RPBE gives the F-decorated (11-21)[1-100] symmetric tilt grain boundary in hcp Ru (solute coverage 1.19 atoms/nm²) (remark: the same calculation in r2SCAN missed its lab check) a solute segregation energy from its most stable site in bulk Ru to the most favourable segregation site (negative for exothermic segregation) of -1.06 eV.